DFT results

r2SCAN+D4 run on Sb2Te2S [R-3m] finished: net magnetic moment μ = 0.00 μB per atom